First-principles data

HSE06 ΔSCF on r2SCAN+rVV10 geometries gives a surface Hf atom (bonded to 6 O, and to F of the adsorbate; 1.8 Å below the adsorbate-free surface's top heavy atom) beside intact adsorbed TiF4 on a-HfO₂ with OH coverage of 6.7 nm⁻² (adsorbed at a surface density of 0.84 × 10¹⁴ per cm²) (remark: its lab check passed, but had no case like this; one small patch, and a learned potential made the glass; partly dissociated, with a bond stretched by over 18%; a bond of the surface opens; less sure for a transition metal in a compound) a XPS chemical shift of Hf 4f7/2 from the substrate component of 0.74 eV.